Q: What does transition-state theory on rev-vdW-DF2//r2SCAN+rVV10 give for (1-ethyl-1,4-cyclohexadiene)(ethylbenzene)ruthenium adsorbed on a full inhibitor layer of 3-hexyne (bound by hexyne → C6H9* + ½ H2; 3.2 per nm²) on bare Ru(0001) surface (1.57 nm² supercell) (remark: not checked against measurements; with estimated vibrations)?
A: The log10 of the rate constant of molecular desorption in s⁻¹ (150 °C) is 12.4.

Task: estimate the RPBE//rev-vdW-DF2 result for the reaction Ti(CH3CH(CH3)O)4(NH2)* → Ti(CH3CH(CH3)O)3(NH2)* + CH3CH(CH3)O* on N/Ti-terminated TiN(100).
Answer: activation barrier from the adsorbed reactant 1.04 eV